Relaxed structures from a DFT study of these cases:
- Cu on In's site with added H near the interface of amorphous HfO2 on amorphous In2O3
- Cu on In's site near the interface of amorphous HfO2 on amorphous In2O3

They can include metastable forms and reference structures, such as a clean host or a free molecule. Learned potentials proposed many of the starting structures, and made any amorphous part.

A periodic cell (CuHf40In51O158, charge +4), relaxed in r2SCAN:
250
Lattice="11 0 0 0 11 0 0 0 26.2338" pbc="T T T"
O 10.863 9.502 0.015
Hf 7.703 8.158 0.215
Hf 5.544 5.492 0.264
O 9.506 7.19 0.298
O 5.821 9.498 0.274
O 10.93 4.548 0.387
In 1.77 5.639 0.508
O 3.838 6.437 0.524
In 9.8 0.24 0.64
O 1.041 0.828 0.585
O 7.704 0.893 0.745
O 2.673 3.656 0.99
O 2.72 9.636 1.171
In 4.302 8.291 1.337
In 5.708 0.358 1.395
In 0.708 2.884 1.389
O 3.755 1.261 1.597
O 6.447 7.218 1.616
O 8.633 9.379 1.69
O 9.873 1.976 1.933
In 10.686 8.349 1.88
In 7.898 2.856 1.998
O 5.559 4.62 2.051
O 1.419 7.164 2.061
In 2.097 0.155 2.472
O 6.075 2.033 2.656
In 4.181 3.082 2.653
O 0.916 4.715 2.872
O 8.167 4.679 3.143
O 0.171 10.189 3.096
O 1.304 1.937 3.314
O 5.601 10.21 3.304
In 6.328 6.03 3.401
O 4.267 7.487 3.368
In 7.479 9.241 3.365
In 10.097 5.393 3.566
In 2.374 6.43 3.731
O 9.986 7.503 3.741
In 10.252 1.429 3.977
O 8.217 1.952 4.087
O 3.467 4.518 4.115
O 7.088 7.614 4.506
O 2.649 10.566 4.55
In 6.306 0.971 4.592
O 4.296 2.009 4.645
In 1.562 3.593 4.603
In 4.216 9.067 4.811
O 10.383 3.448 4.881
In 0.736 9.55 5.03
O 7.833 10.41 5.065
O 2.228 8.042 5.222
In 8.115 3.715 5.254
O 6.292 5.069 5.347
O 1.261 5.593 5.485
O 9.159 5.542 5.635
In 8.879 7.564 5.62
O 10.666 0.45 5.778
In 4.727 3.717 5.797
In 3.157 0.916 6.134
O 6.649 2.47 6.213
O 5.085 10.78 6.271
O 1.793 2.61 6.439
O 10.319 8.857 6.521
O 4.595 7.971 6.647
In 10.748 4.781 6.794
In 8.952 10.533 6.767
In 2.556 6.717 6.904
In 5.955 6.365 7.049
O 4.092 5.231 7.168
O 7.503 7.975 7.22
O 4.157 2.367 7.505
In 0.301 1.604 7.57
O 9.775 3.092 7.676
O 1.876 10.959 7.666
In 5.982 1.435 7.89
In 5.638 9.421 7.873
O 1.411 5.082 8.121
O 7.414 10.836 8.296
O 9.716 5.902 8.367
O 1.677 7.755 8.447
O 10.112 0.044 8.528
In 2.883 3.714 8.48
O 7.106 5.294 8.572
In 0.493 9.409 8.557
In 8.168 7.23 9.084
O 5.958 7.843 9.204
O 4.742 10.988 9.158
O 1.491 2.232 9.36
In 9.041 4.074 9.397
In 0.483 6.361 9.52
In 2.684 0.455 9.633
O 6.465 2.363 9.686
O 10.006 8.234 9.652
In 8.641 0.346 10.053
O 3.992 4.386 10.077
In 6.004 4.393 10.083
O 1.434 10.009 10.442
O 9.491 2.169 10.582
O 10.636 4.767 10.623
In 5.42 0.983 10.963
In 0.475 2.882 11.131
O 3.822 7.427 11.149
Cu 5.666 7.709 11.068
O 7.83 4.356 11.231
O 7.679 7.619 11.181
O 3.5 1.274 11.419
O 5.495 9.539 11.442
O 0.94 7.027 11.488
O 5.768 5.979 11.61
In 9.953 8.246 11.723
O 7.238 0.852 11.827
In 2.216 8.653 11.784
O 9.225 10.228 11.784
In 3.678 5.407 11.94
O 1.959 4.215 11.961
In 8.395 2.684 12.423
In 7.716 5.987 12.614
O 5.844 9.235 12.748
O 0.949 1.549 12.776
In 0.287 5.421 12.816
O 10.239 3.63 13.021
O 4.624 3.717 13.006
In 2.949 2.472 13.126
O 9.577 6.788 13.167
O 0.311 9.007 13.238
In 10.636 10.945 13.247
In 7.599 10.375 13.317
O 3.215 9.202 13.471
O 9.229 1.364 13.935
O 3.811 6.147 14.027
O 7.122 3.031 14.069
O 1.592 3.8 14.418
O 6.87 5.63 14.425
O 3.723 1.079 14.57
O 8.896 9.304 14.629
Hf 0.08 2.57 14.664
O 0.769 6.349 14.695
Hf 5.496 4.111 14.773
Hf 4.279 8.045 14.764
In 2.308 10.516 14.809
O 6.946 0.249 15.113
Hf 10.541 7.978 15.126
O 6.179 8.115 15.061
O 0.528 0.507 15.178
Hf 2.431 5.427 15.508
Hf 7.97 2.104 15.682
O 9.586 3.519 15.66
O 1.285 8.844 15.688
O 3.653 3.815 15.879
O 9.189 6.445 16.12
O 3.891 9.724 16.106
Hf 4.945 0.624 16.212
Hf 7.144 6.768 16.231
O 5.936 2.546 16.264
O 3.371 7.134 16.349
Hf 8.183 10.009 16.516
O 9.23 0.758 16.614
O 5.74 5.31 16.587
O 0.872 2.464 16.656
O 9.967 9.005 16.927
Hf 9.358 4.719 17.282
O 1.811 5.022 17.369
O 7.292 8.399 17.413
Hf 2.333 8.536 17.411
Hf 0.139 0.802 17.475
O 8.025 3.188 17.526
O 6.364 10.867 17.469
O 3.6 1.108 17.582
Hf 2.598 3.092 17.658
Hf 6.255 4.006 17.997
O 1.381 10.3 18.018
O 0.798 7.417 18.088
O 7.65 5.638 18.179
O 4.429 3.395 18.537
O 10.622 4.464 18.747
O 8.571 10.163 18.789
O 10.066 1.554 19.045
O 1.51 1.653 18.972
Hf 10.213 8.612 18.967
Hf 6.569 9.675 19.071
O 3.24 9.032 19.199
Hf 1.266 5.79 19.344
Hf 2.94 0.138 19.427
O 5.848 7.873 19.47
O 2.149 3.868 19.623
O 3.198 6.237 19.597
O 9.03 7.289 19.8
O 4.992 10.761 19.865
O 6.151 4.486 20.049
Hf 0.228 2.934 20.135
Hf 7.157 6.416 20.191
Hf 8.946 0.549 20.429
O 10.558 9.991 20.372
Hf 4.117 3.676 20.514
O 7.228 1.793 20.589
O 0.469 7.509 20.561
Hf 4.053 7.643 20.56
O 3.678 1.701 20.781
O 7.211 10.235 21.011
O 0.309 4.939 21.145
O 8.463 5.147 21.248
O 1.989 10.719 21.235
O 9.589 2.474 21.338
Hf 5.642 0.783 21.514
O 5.494 6.595 21.533
Hf 7.488 3.488 21.812
Hf 9.903 6.554 21.832
Hf 0.889 9.108 21.808
O 1.102 2.47 21.974
O 3.21 4.712 21.975
O 7.825 7.578 21.973
O 5.396 2.866 22.116
O 2.789 8.042 22.078
O 9.283 0.138 22.389
O 10.019 8.533 22.656
O 4.274 10.934 22.724
Hf 2.49 1.073 22.821
Hf 8.036 9.555 22.876
Hf 1.329 4.452 22.991
O 6.501 4.764 23.21
O 0.656 6.478 23.159
Hf 10.24 1.773 23.282
Hf 6.524 6.784 23.378
O 6.787 0.311 23.508
O 8.228 2.784 23.513
Hf 4.469 4.383 23.593
O 6.154 8.818 23.619
O 0.818 0.57 23.792
O 3.015 2.816 23.806
O 9.213 6.277 23.884
O 1.173 9.022 23.868
O 10.771 3.652 23.974
O 4.597 6.405 24.023
Hf 2.644 7.298 24.046
O 2.487 5.221 24.499
Hf 5.032 10.304 24.522
Hf 10.456 7.87 24.697
O 8.567 9.013 24.797
O 3.134 0.417 24.869
O 9.367 1.131 25.032
O 3.534 8.896 24.978
Hf 7.429 1.757 25.08
In 9.371 4.689 25.258
O 6.914 6.56 25.422
O 4.965 3.864 25.497
O 5.479 1.124 25.575
O 1.248 7.329 25.607
Hf 1.777 10.098 25.579
In 3.538 2.237 25.863
O 7.813 3.593 26.174

A periodic cell (CuHf40In51O158, charge +2, net moment 2 μB), relaxed in r2SCAN:
250
Lattice="11 0 0 0 11 0 0 0 26.2338" pbc="T T T"
O 10.867 9.501 0.01
Hf 7.706 8.146 0.22
Hf 5.57 5.489 0.282
O 9.51 7.18 0.287
O 5.819 9.485 0.276
O 10.936 4.55 0.386
In 1.77 5.654 0.536
O 3.858 6.43 0.502
In 9.807 0.239 0.648
O 1.039 0.836 0.579
O 7.707 0.889 0.745
O 2.679 3.663 0.989
O 2.747 9.672 1.141
In 4.279 8.282 1.34
In 5.708 0.351 1.401
In 0.712 2.895 1.407
O 3.757 1.271 1.599
O 6.466 7.178 1.6
O 8.641 9.376 1.678
O 9.871 1.976 1.942
In 10.715 8.333 1.88
In 7.897 2.862 2.018
O 1.477 7.203 2.048
O 5.565 4.616 2.068
In 2.097 0.156 2.47
O 6.077 2.026 2.655
In 4.187 3.081 2.667
O 0.927 4.704 2.869
O 8.168 4.682 3.148
O 0.181 10.177 3.082
O 1.306 1.929 3.316
O 5.617 10.211 3.297
In 6.331 6.031 3.428
O 4.281 7.487 3.36
In 7.507 9.26 3.37
In 10.106 5.375 3.569
In 2.365 6.434 3.729
O 9.995 7.487 3.724
In 10.247 1.441 3.993
O 8.21 1.975 4.098
O 3.48 4.524 4.121
O 7.111 7.625 4.482
O 2.659 10.571 4.54
In 6.309 0.973 4.612
In 1.572 3.593 4.604
O 4.309 2.018 4.653
In 4.228 9.066 4.814
O 10.393 3.442 4.881
In 0.745 9.561 5.029
O 7.852 10.436 5.056
O 2.234 8.048 5.208
In 8.122 3.715 5.3
O 6.309 5.084 5.388
O 1.272 5.595 5.483
O 9.183 5.532 5.624
In 8.89 7.547 5.62
O 10.658 0.442 5.773
In 4.744 3.725 5.817
In 3.166 0.913 6.139
O 6.651 2.457 6.242
O 5.083 10.755 6.254
O 1.792 2.602 6.432
O 10.338 8.853 6.497
O 4.596 7.953 6.622
In 10.766 4.785 6.802
In 8.942 10.492 6.785
In 2.573 6.723 6.9
O 4.092 5.223 7.184
In 5.949 6.369 7.155
O 7.55 7.983 7.206
O 4.157 2.358 7.503
In 0.289 1.605 7.564
O 9.763 3.098 7.656
O 1.872 10.963 7.654
In 5.976 1.431 7.936
In 5.624 9.393 7.893
O 1.425 5.088 8.12
O 9.729 5.91 8.348
O 7.399 10.812 8.308
O 1.69 7.765 8.428
O 10.096 0.059 8.519
In 2.888 3.711 8.497
O 7.14 5.228 8.59
In 0.496 9.419 8.553
In 8.179 7.239 9.083
O 5.907 7.746 9.14
O 4.723 10.968 9.14
O 1.476 2.232 9.35
In 9.043 4.082 9.395
In 0.48 6.381 9.507
In 2.677 0.464 9.634
O 10.027 8.27 9.602
O 6.475 2.296 9.747
In 8.624 0.352 10.066
O 4.02 4.309 10.081
In 6.033 4.357 10.141
O 1.426 10.022 10.431
O 9.496 2.159 10.589
O 10.656 4.751 10.59
In 5.404 0.861 11.017
Cu 5.583 7.742 11.01
In 0.477 2.881 11.142
O 3.692 7.364 11.149
O 7.878 4.349 11.249
O 7.825 7.607 11.151
O 3.485 1.297 11.402
O 0.817 7.059 11.479
O 5.371 9.62 11.482
O 5.778 5.941 11.6
In 9.898 8.232 11.701
In 2.181 8.631 11.758
O 9.192 10.228 11.79
O 7.23 0.855 11.903
In 3.71 5.392 11.919
O 1.956 4.232 11.965
In 8.392 2.683 12.431
In 7.685 6.029 12.589
O 0.929 1.531 12.796
In 0.267 5.439 12.801
O 5.796 9.112 12.787
O 10.254 3.636 13.018
O 4.619 3.686 13.029
In 2.934 2.477 13.11
O 9.565 6.8 13.242
O 0.277 9.02 13.245
In 7.497 10.274 13.294
In 10.561 10.939 13.284
O 3.16 9.157 13.478
O 9.239 1.417 13.973
O 7.137 3.099 14.086
O 3.915 6.1 14.075
O 1.604 3.803 14.438
O 6.866 5.693 14.441
O 3.697 1.071 14.559
O 8.886 9.337 14.614
Hf 0.087 2.583 14.662
O 0.806 6.367 14.678
Hf 4.33 8.057 14.709
Hf 5.487 4.164 14.759
In 2.277 10.507 14.769
O 6.932 0.268 15.091
Hf 10.528 7.966 15.085
O 6.217 8.2 15.142
O 0.514 0.515 15.204
Hf 2.454 5.436 15.494
Hf 7.964 2.113 15.665
O 9.597 3.53 15.673
O 1.249 8.859 15.69
O 3.664 3.82 15.909
O 9.195 6.445 16.144
O 3.878 9.733 16.074
Hf 4.933 0.629 16.18
Hf 7.151 6.778 16.247
O 5.929 2.554 16.259
O 3.376 7.166 16.309
Hf 8.159 10.008 16.491
O 9.204 0.751 16.625
O 5.738 5.334 16.61
O 0.867 2.472 16.675
O 9.95 9.013 16.915
Hf 9.36 4.718 17.284
O 1.824 5.039 17.365
Hf 2.335 8.552 17.368
O 6.338 10.836 17.449
Hf 0.128 0.8 17.459
O 8.021 3.19 17.524
O 7.339 8.392 17.465
O 3.598 1.104 17.575
Hf 2.605 3.1 17.639
Hf 6.248 4.003 17.986
O 1.372 10.305 18.021
O 0.805 7.428 18.084
O 7.652 5.633 18.194
O 4.434 3.374 18.547
O 10.63 4.468 18.748
O 8.569 10.184 18.798
Hf 10.21 8.617 18.943
O 1.51 1.649 18.98
O 10.064 1.562 19.043
Hf 6.577 9.677 19.063
O 3.239 9.033 19.179
Hf 1.272 5.796 19.328
Hf 2.937 0.14 19.41
O 5.847 7.878 19.469
O 2.153 3.87 19.615
O 3.207 6.229 19.601
O 9.041 7.288 19.804
O 4.991 10.762 19.863
O 6.15 4.483 20.049
Hf 0.236 2.935 20.125
Hf 7.159 6.416 20.179
Hf 8.951 0.552 20.425
O 10.559 9.988 20.362
Hf 4.117 3.675 20.512
Hf 4.051 7.653 20.544
O 7.231 1.794 20.591
O 0.475 7.509 20.555
O 3.677 1.7 20.786
O 7.207 10.24 21.018
O 0.311 4.94 21.141
O 8.462 5.149 21.246
O 1.992 10.718 21.233
O 9.594 2.478 21.339
Hf 5.642 0.781 21.508
O 5.492 6.599 21.519
Hf 7.485 3.491 21.811
Hf 9.908 6.556 21.821
Hf 0.89 9.107 21.796
O 1.106 2.473 21.972
O 3.208 4.707 21.973
O 7.824 7.581 21.97
O 5.398 2.863 22.117
O 2.791 8.049 22.068
O 9.289 0.138 22.389
O 10.02 8.533 22.649
O 4.281 10.935 22.726
Hf 2.495 1.075 22.815
Hf 8.038 9.556 22.875
Hf 1.329 4.457 22.984
O 0.666 6.484 23.144
O 6.496 4.769 23.202
Hf 10.241 1.777 23.281
Hf 6.51 6.79 23.364
O 6.794 0.311 23.521
O 8.224 2.784 23.513
Hf 4.464 4.388 23.596
O 6.151 8.824 23.611
O 0.822 0.578 23.791
O 3.021 2.815 23.806
O 9.23 6.274 23.878
O 1.17 9.027 23.859
O 10.769 3.656 23.968
O 4.585 6.416 23.992
Hf 2.637 7.297 24.038
O 2.49 5.22 24.49
Hf 5.033 10.304 24.528
Hf 10.46 7.87 24.692
O 8.566 9.006 24.794
O 3.139 0.425 24.863
O 9.372 1.136 25.035
O 3.531 8.901 24.961
Hf 7.432 1.757 25.087
In 9.379 4.699 25.267
O 6.914 6.559 25.402
O 4.974 3.869 25.496
O 5.482 1.123 25.582
O 1.247 7.324 25.597
Hf 1.776 10.108 25.571
In 3.541 2.243 25.869
O 7.815 3.599 26.181

A periodic cell (CuHf40In51O158, charge +2), relaxed in r2SCAN:
250
Lattice="11 0 0 0 11 0 0 0 26.2338" pbc="T T T"
O 10.905 9.506 0.04
Hf 5.415 5.517 0.2
Hf 7.731 8.226 0.241
O 5.862 9.507 0.248
O 9.523 7.198 0.285
O 10.975 4.581 0.416
In 9.835 0.246 0.599
O 1.107 0.837 0.564
O 3.808 6.553 0.623
O 7.744 0.896 0.725
In 1.73 5.754 0.738
O 2.732 3.716 0.984
O 2.83 9.676 1.16
In 5.762 0.376 1.394
In 0.786 2.906 1.379
In 4.409 8.36 1.527
O 3.807 1.298 1.591
O 8.671 9.408 1.714
O 9.936 1.983 1.861
O 6.565 7.442 1.855
In 7.964 2.841 2.002
O 5.568 4.687 1.995
In 10.653 8.402 1.967
O 1.404 7.317 2.213
In 2.167 0.163 2.476
O 6.128 2.064 2.651
In 4.226 3.103 2.672
O 1.026 4.794 2.883
O 8.284 4.681 3.006
O 0.214 10.226 3.137
O 5.641 10.154 3.204
O 1.389 1.967 3.276
In 6.56 5.88 3.392
In 7.422 9 3.351
O 4.229 7.515 3.483
In 10.151 5.356 3.623
O 9.786 7.46 3.717
In 2.373 6.463 3.841
In 10.33 1.385 3.871
O 8.289 1.888 4.08
O 3.521 4.485 4.172
O 2.705 10.534 4.501
In 6.371 0.871 4.566
O 4.367 1.933 4.625
In 1.589 3.603 4.641
O 10.431 3.429 4.731
O 6.994 7.46 4.706
In 4.243 9.013 4.954
O 7.87 10.263 4.979
In 0.839 9.625 5.105
O 6.445 4.834 5.303
O 2.27 8.05 5.398
In 8.32 3.493 5.481
O 1.27 5.588 5.552
O 10.724 0.488 5.7
O 9.179 5.491 5.716
In 8.905 7.544 5.695
In 4.817 3.603 5.808
In 3.247 0.841 6.112
O 6.721 2.26 6.236
O 5.116 10.595 6.169
O 1.883 2.563 6.436
O 10.34 8.89 6.475
In 8.993 10.615 6.646
In 6.09 6.295 6.822
O 4.659 7.87 6.848
In 10.779 4.929 6.981
In 2.661 6.676 7.043
O 4.225 5.138 7.17
O 7.49 7.951 7.324
O 9.71 3.08 7.403
In 0.375 1.567 7.513
O 4.234 2.246 7.494
O 1.902 10.855 7.52
In 5.819 9.333 7.907
In 6.027 1.363 8.026
O 1.594 4.99 8.126
O 7.482 10.824 8.164
O 10.178 6.479 8.271
O 10.179 0.06 8.38
In 2.972 3.554 8.495
In 0.349 9.173 8.513
O 7.079 5.495 8.572
O 1.737 7.661 8.609
In 8.392 7.133 9.048
O 4.73 10.863 9.041
O 6.878 2.641 9.34
In 8.801 3.375 9.329
O 1.534 2.127 9.38
In 2.646 0.284 9.504
In 0.778 6.027 9.736
O 9.572 8.8 9.727
O 10.451 4.354 9.974
O 6.523 8.996 9.964
In 8.74 10.79 9.984
In 6.035 4.44 10.06
O 4.052 4.025 10.191
O 1.25 9.967 10.315
O 4.324 7.932 10.417
O 9.383 1.724 10.679
Cu 6.06 7.505 10.92
In 0.354 2.891 11.14
O 3.272 7.266 11.104
In 5.239 10.368 11.115
O 7.867 7.075 11.153
O 7.763 4.105 11.3
O 3.511 0.487 11.417
O 1.655 4.769 11.488
O 0.416 7.139 11.453
O 5.678 5.89 11.66
In 9.618 8.192 11.827
In 1.804 8.719 11.827
O 6.696 0.626 11.976
In 3.646 5.245 11.96
O 8.871 10.136 12.049
In 7.984 2.27 12.276
O 1.106 1.716 12.759
In 3.227 1.958 12.812
In 7.794 5.58 12.755
O 5.539 9.041 12.803
O 10.209 3.741 12.857
In 0.255 5.538 12.991
O 4.41 3.59 13.078
O 0.142 9.032 13.287
O 9.455 6.769 13.404
O 2.974 9.093 13.454
In 7.163 10.094 13.463
In 10.229 10.842 13.564
O 9.215 1.582 13.908
O 7.061 3.159 14.017
O 3.942 6.096 14.04
O 1.489 4.132 14.273
Hf 0.141 2.711 14.5
O 6.787 5.704 14.521
Hf 4.405 8.116 14.531
O 3.737 0.987 14.561
O 8.85 9.425 14.707
Hf 5.38 4.173 14.791
O 0.798 6.541 14.791
In 2.235 10.504 14.78
O 0.495 0.604 15.112
O 6.934 0.346 15.158
Hf 10.461 8.011 15.208
O 6.25 8.29 15.22
Hf 2.45 5.53 15.509
Hf 7.978 2.21 15.603
O 9.628 3.621 15.611
O 1.17 8.969 15.754
O 3.581 3.844 15.884
O 3.895 9.761 16.015
Hf 4.939 0.638 16.214
O 5.913 2.619 16.241
O 9.153 6.511 16.203
O 3.372 7.262 16.21
Hf 7.094 6.822 16.318
O 9.214 0.824 16.581
O 0.925 2.533 16.553
Hf 8.129 10.092 16.59
O 5.664 5.361 16.657
O 9.921 9.073 16.988
Hf 9.363 4.756 17.268
Hf 2.359 8.6 17.346
Hf 0.154 0.89 17.409
O 1.84 5.111 17.383
O 8.027 3.239 17.47
O 7.336 8.421 17.541
O 6.303 10.848 17.505
O 3.613 1.148 17.586
Hf 2.592 3.156 17.634
Hf 6.248 4.036 17.999
O 1.412 10.395 17.978
O 0.816 7.494 18.109
O 7.635 5.654 18.217
O 4.425 3.421 18.535
O 10.637 4.505 18.731
O 8.54 10.25 18.812
O 1.505 1.721 18.931
O 10.076 1.594 19.015
Hf 10.21 8.646 18.988
Hf 6.555 9.683 19.119
O 3.228 9.053 19.181
Hf 1.276 5.848 19.348
Hf 2.929 0.168 19.403
O 5.826 7.88 19.513
O 2.148 3.917 19.619
O 3.209 6.266 19.636
O 9.03 7.317 19.83
O 4.97 10.766 19.894
Hf 0.236 2.98 20.118
O 6.132 4.518 20.07
Hf 7.144 6.441 20.229
Hf 8.95 0.596 20.413
O 10.557 10.027 20.379
Hf 4.104 3.691 20.506
O 7.218 1.814 20.569
O 0.472 7.55 20.596
Hf 4.043 7.682 20.597
O 3.661 1.724 20.784
O 7.201 10.253 21.036
O 0.311 4.985 21.143
O 1.996 10.733 21.218
O 9.591 2.512 21.311
O 8.461 5.17 21.261
Hf 5.642 0.796 21.53
O 5.487 6.647 21.615
Hf 7.481 3.505 21.804
Hf 9.892 6.588 21.849
Hf 0.888 9.149 21.843
O 1.101 2.51 21.964
O 3.208 4.729 21.963
O 7.831 7.603 21.987
O 5.393 2.88 22.116
O 2.769 8.037 22.119
O 9.275 0.173 22.372
O 10.02 8.567 22.68
O 4.277 10.936 22.723
Hf 2.498 1.092 22.81
Hf 8.043 9.585 22.889
Hf 1.316 4.481 22.998
O 6.514 4.773 23.218
O 0.577 6.473 23.225
Hf 10.242 1.801 23.256
O 6.784 0.315 23.496
O 8.216 2.757 23.471
Hf 6.602 6.776 23.451
Hf 4.461 4.401 23.572
O 0.809 0.565 23.714
O 6.19 8.812 23.655
O 3.019 2.825 23.806
O 9.102 6.318 23.901
O 1.181 9.014 23.905
O 10.751 3.681 23.978
Hf 2.66 7.302 24.102
O 4.668 6.385 24.167
O 2.527 5.239 24.444
Hf 5.052 10.306 24.532
Hf 10.472 7.89 24.731
O 8.598 9.067 24.825
O 3.135 0.428 24.855
O 3.562 8.914 24.95
O 9.386 1.137 25
Hf 7.449 1.781 25.081
In 9.405 4.757 25.315
O 4.973 3.852 25.47
O 5.5 1.131 25.57
O 6.889 6.593 25.558
O 1.276 7.326 25.647
Hf 1.833 10.084 25.624
In 3.546 2.239 25.869
O 7.88 3.568 26.147

A periodic cell (CuHf40In51O158), relaxed in r2SCAN:
250
Lattice="11 0 0 0 11 0 0 0 26.2338" pbc="T T T"
O 10.895 9.498 0.027
O 9.521 7.154 0.234
Hf 7.713 8.204 0.209
O 5.895 9.498 0.191
Hf 5.475 5.551 0.278
O 0.018 4.589 0.392
In 9.86 0.258 0.601
O 1.096 0.827 0.565
O 3.845 6.569 0.61
O 7.76 0.883 0.722
In 1.776 5.759 0.696
O 2.74 3.71 0.988
O 2.841 9.661 1.145
In 5.77 0.354 1.376
In 0.79 2.925 1.403
O 3.807 1.28 1.578
In 4.434 8.372 1.593
O 6.506 7.309 1.733
O 8.657 9.339 1.689
O 9.929 2.002 1.863
In 7.95 2.858 2.028
O 5.573 4.629 2.03
In 10.666 8.366 1.954
O 1.437 7.295 2.188
In 2.161 0.145 2.471
O 6.128 2.009 2.654
In 4.216 3.068 2.689
O 8.281 4.738 2.93
O 1.019 4.769 2.889
O 5.575 10.018 3.078
O 0.2 10.207 3.094
O 1.39 1.952 3.272
In 7.435 9.025 3.34
In 6.53 5.877 3.419
O 4.256 7.433 3.513
In 10.141 5.334 3.635
O 9.852 7.448 3.732
In 2.362 6.428 3.844
In 10.312 1.401 3.875
O 8.272 1.947 4.097
O 3.514 4.456 4.183
O 2.693 10.502 4.481
In 6.351 0.892 4.594
O 4.359 1.915 4.623
O 10.43 3.418 4.739
In 1.583 3.582 4.657
O 7.034 7.487 4.653
O 7.847 10.335 4.91
In 4.232 8.965 4.97
In 0.816 9.592 5.074
O 6.436 4.85 5.321
O 2.261 8.023 5.387
In 8.315 3.483 5.563
O 1.27 5.563 5.564
O 10.721 0.471 5.676
O 9.181 5.465 5.715
In 8.907 7.51 5.707
In 4.805 3.595 5.822
In 3.23 0.805 6.11
O 5.103 10.57 6.129
O 6.681 2.284 6.263
O 1.861 2.526 6.436
O 10.317 8.885 6.457
In 8.985 10.611 6.608
In 6.072 6.253 6.899
O 4.657 7.852 6.875
In 10.785 4.902 6.999
In 2.656 6.665 7.055
O 4.218 5.114 7.205
O 7.474 7.899 7.337
O 9.682 3.063 7.406
In 0.36 1.539 7.526
O 4.205 2.226 7.488
O 1.879 10.829 7.524
In 5.827 9.327 7.936
In 5.995 1.368 8.06
O 1.601 4.974 8.14
O 7.46 10.847 8.063
O 10.184 6.459 8.262
O 10.143 0.046 8.371
In 2.97 3.533 8.528
In 0.34 9.181 8.508
O 7.132 5.405 8.583
O 1.716 7.654 8.607
O 4.704 10.853 9.041
In 8.404 7.094 9.068
In 8.785 3.347 9.347
O 1.526 2.105 9.396
O 6.857 2.592 9.416
In 2.638 0.261 9.51
In 0.777 6.023 9.744
O 9.585 8.781 9.716
In 8.636 10.716 9.945
O 10.465 4.322 9.952
O 6.644 9.138 9.979
In 6.05 4.43 10.106
O 4.061 3.983 10.217
O 1.226 9.967 10.325
O 4.339 8.068 10.48
O 9.35 1.672 10.685
Cu 6.123 7.543 10.954
In 0.338 2.869 11.142
O 3.267 7.294 11.108
In 5.199 10.285 11.134
O 7.984 7.023 11.159
O 7.805 4.082 11.323
O 3.483 0.433 11.447
O 1.671 4.767 11.504
O 0.414 7.13 11.467
O 5.71 5.835 11.689
In 9.629 8.194 11.828
In 1.822 8.71 11.813
In 3.672 5.275 11.942
O 6.6 0.622 12.046
O 8.856 10.139 12.047
In 7.928 2.23 12.256
O 1.085 1.684 12.773
In 3.237 1.95 12.788
In 7.8 5.59 12.754
O 10.24 3.745 12.867
O 5.553 9.018 12.893
In 0.268 5.548 12.996
O 4.379 3.595 13.107
O 0.155 9.061 13.285
O 9.476 6.793 13.459
O 2.974 9.07 13.471
In 7.177 10.112 13.463
In 10.257 10.887 13.488
O 9.191 1.587 13.902
O 7.044 3.175 14.018
O 3.983 6.089 14.079
O 1.49 4.135 14.304
Hf 0.14 2.719 14.499
Hf 4.425 8.122 14.543
O 3.714 0.998 14.569
O 6.821 5.722 14.55
O 8.848 9.439 14.708
Hf 5.374 4.204 14.781
O 0.823 6.562 14.791
In 2.216 10.506 14.75
O 0.475 0.607 15.121
O 6.921 0.363 15.169
Hf 10.458 8.023 15.188
O 6.242 8.316 15.321
Hf 2.458 5.542 15.516
Hf 7.965 2.219 15.591
O 9.627 3.626 15.61
O 1.169 8.981 15.75
O 3.586 3.856 15.907
O 3.877 9.776 16.021
Hf 4.928 0.644 16.202
O 5.905 2.63 16.248
O 9.176 6.524 16.233
O 3.371 7.267 16.235
Hf 7.107 6.827 16.34
O 9.196 0.836 16.587
O 0.92 2.538 16.565
Hf 8.123 10.097 16.577
O 5.66 5.378 16.673
O 9.937 9.115 16.978
Hf 9.37 4.756 17.264
Hf 2.357 8.621 17.33
Hf 0.141 0.891 17.396
O 1.829 5.116 17.386
O 8.023 3.248 17.465
O 6.281 10.823 17.498
O 3.618 1.159 17.595
Hf 2.59 3.165 17.636
O 7.41 8.419 17.583
Hf 6.24 4.036 17.991
O 1.408 10.413 17.982
O 0.812 7.507 18.102
O 7.639 5.652 18.22
O 4.421 3.427 18.547
O 10.636 4.513 18.737
O 8.542 10.283 18.812
O 1.505 1.731 18.938
O 10.078 1.611 19.014
Hf 10.202 8.656 18.966
Hf 6.567 9.691 19.115
O 3.219 9.071 19.176
Hf 1.272 5.862 19.34
Hf 2.928 0.184 19.4
O 5.822 7.889 19.479
O 2.148 3.931 19.625
O 3.206 6.277 19.626
O 9.043 7.316 19.827
O 4.971 10.767 19.903
Hf 0.242 2.991 20.117
O 6.134 4.52 20.067
Hf 7.149 6.448 20.206
Hf 8.955 0.613 20.41
O 10.558 10.034 20.362
Hf 4.106 3.705 20.516
O 7.22 1.827 20.566
O 0.478 7.558 20.583
Hf 4.042 7.701 20.568
O 3.665 1.738 20.782
O 7.207 10.27 21.033
O 0.309 4.997 21.145
O 8.457 5.181 21.25
O 1.989 10.759 21.221
O 9.595 2.528 21.31
Hf 5.645 0.806 21.531
O 5.489 6.658 21.568
Hf 7.474 3.519 21.8
Hf 9.895 6.596 21.835
Hf 0.89 9.16 21.821
O 1.107 2.532 21.969
O 3.208 4.742 21.975
O 7.829 7.617 21.968
O 5.394 2.885 22.119
O 2.775 8.068 22.09
O 9.288 0.185 22.368
O 10.024 8.577 22.658
O 4.276 10.96 22.724
Hf 2.498 1.107 22.82
Hf 8.048 9.598 22.877
Hf 1.316 4.498 23.004
O 6.501 4.791 23.195
O 0.615 6.503 23.202
Hf 10.242 1.828 23.259
Hf 6.569 6.8 23.408
O 6.791 0.325 23.494
O 8.207 2.761 23.464
Hf 4.461 4.423 23.598
O 6.18 8.834 23.612
O 0.81 0.604 23.727
O 3.029 2.84 23.816
O 9.15 6.322 23.867
O 1.178 9.047 23.88
O 10.74 3.711 23.972
O 4.635 6.432 24.081
Hf 2.658 7.321 24.068
O 2.52 5.254 24.464
Hf 5.056 10.315 24.53
Hf 10.479 7.902 24.707
O 8.595 9.055 24.802
O 3.138 0.44 24.864
O 3.56 8.933 24.911
O 9.396 1.149 24.998
Hf 7.464 1.797 25.091
In 9.412 4.816 25.352
O 4.983 3.911 25.495
O 6.903 6.577 25.479
O 5.51 1.153 25.566
O 1.291 7.361 25.631
Hf 1.838 10.079 25.625
In 3.568 2.256 25.875
O 7.893 3.579 26.149
